AgO6PtSb in No. 163 by r2SCAN meta-GGA => Ag 4d projected DOS at the Fermi level (states/eV per Ag atom) 0.64, Pt 5d projected DOS at the Fermi level (states/eV per Pt atom) 0.42, Sb 5s projected DOS at the Fermi level (states/eV per Sb atom) 0.006, Sb 5p projected DOS at the Fermi level (states/eV per Sb atom) 0.023, O 2p projected DOS at the Fermi level (states/eV per O atom) 0.25
CGe2Nb2Y2 in No. 139 by r2SCAN meta-GGA => Y 4d projected DOS at the Fermi level (states/eV per Y atom) 0.78, Nb 4d projected DOS at the Fermi level (states/eV per Nb atom) 0.73, Ge 4s projected DOS at the Fermi level (states/eV per Ge atom) 0.010, Ge 4p projected DOS at the Fermi level (states/eV per Ge atom) 0.14, C 2p projected DOS at the Fermi level (states/eV per C atom) 0.15
BaLa2O2 in No. 139 by r2SCAN+rVV10 => Ba 5d projected DOS at the Fermi level (states/eV per Ba atom) 0.82, La 5d projected DOS at the Fermi level (states/eV per La atom) 0.44, La 4f projected DOS at the Fermi level (states/eV per La atom) 0.064, O 2p projected DOS at the Fermi level (states/eV per O atom) 0.026
Sb3Se7Y10 in No. 12 by r2SCAN+rVV10 => Y 4d projected DOS at the Fermi level (states/eV per Y atom) 0.72, Sb 5s projected DOS at the Fermi level (states/eV per Sb atom) 0.007, Sb 5p projected DOS at the Fermi level (states/eV per Sb atom) 0.12, Se 4p projected DOS at the Fermi level (states/eV per Se atom) 0.068
NiPd2Zn3 in P-3m1 by r2SCAN meta-GGA => Ni 3d projected DOS at the Fermi level (states/eV per Ni atom) 0.89, Pd 4d projected DOS at the Fermi level (states/eV per Pd atom) 0.29, Zn 3d projected DOS at the Fermi level (states/eV per Zn atom) 0.008
Pd14AlSn in P4/mmm by r2SCAN meta-GGA => Pd 4d projected DOS at the Fermi level (states/eV per Pd atom) 0.89, Al 3p projected DOS at the Fermi level (states/eV per Al atom) 0.18, Sn 5s projected DOS at the Fermi level (states/eV per Sn atom) 0.076, Sn 5p projected DOS at the Fermi level (states/eV per Sn atom) 0.24
Hf4In3Ti in No. 123 by r2SCAN meta-GGA => Hf 5d projected DOS at the Fermi level (states/eV per Hf atom) 1.14, Ti 3d projected DOS at the Fermi level (states/eV per Ti atom) 0.96, In 5s projected DOS at the Fermi level (states/eV per In atom) 0.027, In 5p projected DOS at the Fermi level (states/eV per In atom) 0.31
Br6Cs2MnTl in No. 225 by r2SCAN+U+rVV10 => Tl 6s projected DOS at the Fermi level (states/eV per Tl atom) 0.48, Tl 6p projected DOS at the Fermi level (states/eV per Tl atom) 0.023, Mn 3d projected DOS at the Fermi level (states/eV per Mn atom) 0.14, Br 4p projected DOS at the Fermi level (states/eV per Br atom) 0.15
VCr4Al in F-43m by r2SCAN meta-GGA => V 3d projected DOS at the Fermi level (states/eV per V atom) 0.21, Cr 3d projected DOS at the Fermi level (states/eV per Cr atom) 0.51, Al 3p projected DOS at the Fermi level (states/eV per Al atom) 0.046
BiRh2Te2 in No. 194 by r2SCAN+rVV10 => Bi 6s projected DOS at the Fermi level (states/eV per Bi atom) 0.013, Bi 6p projected DOS at the Fermi level (states/eV per Bi atom) 0.28, Rh 4d projected DOS at the Fermi level (states/eV per Rh atom) 0.40, Te 5s projected DOS at the Fermi level (states/eV per Te atom) 0.022, Te 5p projected DOS at the Fermi level (states/eV per Te atom) 0.39
Nb2RhZn in No. 123 by r2SCAN meta-GGA => Nb 4d projected DOS at the Fermi level (states/eV per Nb atom) 0.88, Rh 4d projected DOS at the Fermi level (states/eV per Rh atom) 0.68, Zn 3d projected DOS at the Fermi level (states/eV per Zn atom) 0.024
CrFeB in Fmmm by r2SCAN meta-GGA => Cr 3d projected DOS at the Fermi level (states/eV per Cr atom) 0.63, Fe 3d projected DOS at the Fermi level (states/eV per Fe atom) 0.58, B 2p projected DOS at the Fermi level (states/eV per B atom) 0.086